Simulation summary

Nb-Tl compound Nb₂Tl (I4/mmm) | MS1 | DOS within ~0.2 eV of EF 0.737 states/eV per atom | average band velocity magnitude at EF 3.698 10⁵ m/s
Mn-Cu-Ga compound MnCu₂Ga (Fm-3m) | DFT (LDA) | DOS within ~0.2 eV of EF 0.377 states/eV per atom | average band velocity magnitude at EF 6.666 10⁵ m/s | near-EF spin polarization -5.83 % | maximum spin magnetic moment on a single atom 3.145 Bohr magnetons
ZnMnP (zinc manganese phosphide) (P4/nmm) | PBEsol+SOC | DOS within ~0.2 eV of EF 0.487 states/eV per atom | maximum spin magnetic moment on a single atom 1.817 Bohr magnetons | largest single-atom μ_orb (magnitude) 0.010 Bohr magnetons
AuSTeY (R-3m), on the lattice of LaAuSTe | MS-B86bl | DOS within ~0.2 eV of EF 0.029 states/eV per atom
InSSeTi (R3m) | hybrid DFT (HSE06) | DOS within ~0.2 eV of EF 0.447 states/eV per atom | average band velocity magnitude at EF 4.891 10⁵ m/s
Ta-Nb-Mo-Rh compound TaNbMoRh (P4mm) | WC | DOS within ~0.2 eV of EF 0.755 states/eV per atom | average band velocity magnitude at EF 3.906 10⁵ m/s
Hf2Al (P63/mmc) | DFT (r2SCAN) | DOS within ~0.2 eV of EF 0.776 states/eV per atom | free-carrier plasma energy averaged over all directions 3.834 eV | bare in-plane plasma frequency ωp,ab 3.564 eV | Drude plasma energy ħω_p along the c axis 4.325 eV | orientation-averaged ρλ product 13.32 10⁻¹⁶ Ω m² | ρλ perpendicular to the c-axis 14.78 10⁻¹⁶ Ω m²
S₄Sn₃Te₂ (P-3m1) | hybrid DFT (HSE06) | DOS within ~0.2 eV of EF 0.244 states/eV per atom
Cu-Co compound Cu₇Co (Fm-3m) | DFT-PBEsol (remark: not the ground state) | DOS within ~0.2 eV of EF 0.695 states/eV per atom | near-EF spin polarization -49.37 % | arithmetic mean of the Voigt and Reuss shear moduli 62.93 GPa | Hill Young's modulus EH 168.3 GPa | C11 215.2 GPa | C12 151.1 GPa
Hf-Pt-Au compound HfPt₂Au (P4/mmm), on the lattice of HfPt2Ni | GAM | DOS within ~0.2 eV of EF 0.999 states/eV per atom | average band velocity magnitude at EF 2.137 10⁵ m/s
La2Rh4NiPtB2 (I4/mmm) | DFT (r2SCAN) | DOS within ~0.2 eV of EF 0.135 states/eV per atom
Mn-Co-Zn compound MnCoZn₄ (P4/mmm) | DFT (r2SCAN) (remark: doubtful: the cell isn't fully relaxed) | DOS within ~0.2 eV of EF 0.407 states/eV per atom | near-EF spin polarization -35.62 % | maximum spin magnetic moment on a single atom 3.940 Bohr magnetons
Bi₃FeO (bismuth iron oxide) (Pm-3m), on the lattice of Bi3GaO | DFT (r2SCAN) | DOS within ~0.2 eV of EF 0.970 states/eV per atom | near-EF spin polarization -23.07 % | maximum spin magnetic moment on a single atom 3.431 Bohr magnetons
Ir₂AlSi (iridium aluminum silicide) (Fm-3m) | TM | DOS within ~0.2 eV of EF 1.050 states/eV per atom | average band velocity magnitude at EF 2.708 10⁵ m/s
L12 Ni₃Si | SCAN | DOS within ~0.2 eV of EF 0.532 states/eV per atom | average band velocity magnitude at EF 1.584 10⁵ m/s
TaMoIr2 (I-4m2) | hybrid DFT (HSE06) | DOS within ~0.2 eV of EF 0.658 states/eV per atom | average band velocity magnitude at EF 4.810 10⁵ m/s